Simulation summary

* SnNb4C2P [P-6m2, hexagonal], (10-11) facet, terminated by Nb over C and, on the other side, terminated by P over Nb and C: r2SCAN mean surface excess energy per unit area 1.91 J m⁻², mean direction-averaged surface stress (tensile positive) 2.6 N/m
* Nb8BaO14 [Pbam, orthorhombic], (110) facet, terminated by Ba2O2 over Nb and, on the other side, terminated by Nb over 2 O: r2SCAN mean surface excess energy per unit area 1.33 J m⁻², mean direction-averaged surface stress (tensile positive) -0.6 N/m
* Ba3Zn6Si4TeO20 [C2/m], (100) surface, ending in 2 O over O and, on the other side, ending in 3 O over BaZn2Te: r2SCAN mean surface excess energy per unit area 1.05 J m⁻², filled surface-state level above E_v 0.98 eV, mean direction-averaged surface stress (tensile positive) -0.1 N/m
* In8SbAs7 [F-43m, cubic], (110) facet, terminated by In4SbAs3 over In4As4 and, on the other side, terminated by In4As4 over In4SbAs3: r2SCAN+rVV10 mean surface excess energy per unit area 0.66 J m⁻², mean direction-averaged surface stress (tensile positive) 0.5 N/m
* D03 Fe3Ge, (111) facet, terminated by half a plane of Fe over Fe and Fe and, on the other side, terminated by half a plane of Fe over Ge: r2SCAN mean surface excess energy per unit area 1.91 J m⁻², mean direction-averaged surface stress (tensile positive) 1.7 N/m
* NiCrCaAs2 [I-4m2, tetragonal], (101) facet, terminated by As over Ni and, on the other side, terminated by As over Cr: r2SCAN mean surface excess energy per unit area 0.91 J m⁻², mean direction-averaged surface stress (tensile positive) 0.4 N/m
* NbTiC [P3m1, trigonal], (10-11) facet, terminated by Nb over C and, on the other side, terminated by Ti over C: r2SCAN mean surface excess energy per unit area 2.13 J m⁻², mean direction-averaged surface stress (tensile positive) 1.6 N/m
* Al3GaCu2 [P-4m2, tetragonal], (001) facet, terminated by half a plane of Cu over 2 Al and, on the other side, terminated by half a plane of Cu over GaAl: r2SCAN mean surface excess energy per unit area 1.60 J m⁻², mean direction-averaged surface stress (tensile positive) 0.1 N/m
* MnAu [P4/mmm], (100) surface, ending in Mn over Au and, on the other side, ending in Au over Mn: r2SCAN mean surface excess energy per unit area 1.50 J m⁻², mean direction-averaged surface stress (tensile positive) 1.1 N/m
* V4MnCoO12 [P1, triclinic], (011) facet, terminated by 4 O over 2 V and 2 O: r2SCAN+U mean surface excess energy per unit area 0.56 J m⁻², filled surface-state level above E_v 0.48 eV, mean direction-averaged surface stress (tensile positive) 0.1 N/m
* Mg23La6Sb [Fm-3m, cubic], (110) facet, terminated by half a plane of Mg over 2 La and, on the other side, terminated by half a plane of Mg over La2Mg11Sb: r2SCAN mean surface excess energy per unit area 0.92 J m⁻², mean direction-averaged surface stress (tensile positive) 0.5 N/m
* C15 Ru2Th, (100) facet, terminated by Th over 2 Ru and, on the other side, terminated by 2 Ru over Th: r2SCAN mean surface excess energy per unit area 1.91 J m⁻², mean direction-averaged surface stress (tensile positive) 2.3 N/m
* cubic Laves phase Pt2Ca, (111) facet, terminated by Pt over Ca and, on the other side, terminated by Ca over 3 Pt: r2SCAN mean surface excess energy per unit area 1.46 J m⁻², mean direction-averaged surface stress (tensile positive) 2.6 N/m
* SnInPt2Ba [P21/m, monoclinic], (001) facet, terminated by Ba over Pt and, on the other side, terminated by Sn over 2 Pt: r2SCAN mean surface excess energy per unit area 0.90 J m⁻², mean direction-averaged surface stress (tensile positive) 1.5 N/m
* PdIr3Ba2Sb4 [P-4m2, tetragonal], (001) facet, terminated by Sb over IrPd and, on the other side, terminated by Ba over Ir: r2SCAN mean surface excess energy per unit area 0.97 J m⁻², mean direction-averaged surface stress (tensile positive) 0.5 N/m
* HgMg2Te3 [Cc, monoclinic], (33-1) facet, terminated by HgMg2Te3 over HgMg2Te3: r2SCAN+rVV10 mean surface excess energy per unit area 0.39 J m⁻², mean direction-averaged surface stress (tensile positive) 0.2 N/m